Simulation summary

compound	system	functional	remark	enthalpy of bond dissociation at 298 K [kJ mol⁻¹]	G(products) − G(reactants) at 298 K and 1 bar [kJ mol⁻¹]	G(products) − G(reactants) at 500 K and 1 bar [kJ mol⁻¹]	G(products) − G(reactants) at 700 K and 1 bar [kJ mol⁻¹]
gas-phase reaction InMe2(dmp) → InMe2 + dmp	dmp: 3-dimethylaminopropyl	ωB97M-V//PBE0-D3(BJ)	not checked against measurements	322.8	257	212	168
the gas-phase reaction SnF2 → SnF + F	-	ωB97M-V//PBE0-D3(BJ)	spin-orbit coupling is treated only roughly	505.4	470	446	422